DFT results

compound  symmetry  case  functional  result
PbMgS<sub>2</sub>  I-42d  -  HSE  theoretical smallest direct gap 2.561 eV; hole mass (harmonic mean over directions) 0.734 m_e
SrIn  R-3m  R-3m before relaxation  r2SCAN+D3(BJ)-ATM  formation energy -0.44 eV per atom
C<sub>31</sub>H<sub>19</sub>N<sub>3</sub>  Cc  -1.5% equibiaxial strain in (001), other strain components zero  rVV10  mean distance to the nearest neighbour 1.168 Å; shortest distance from N to its first shell of neighbours 1.165 Å; longest distance from N to its first shell of neighbours 1.419 Å
Pt5Au  P4/mmm  -  LDA  volume 15.1 Å³ per atom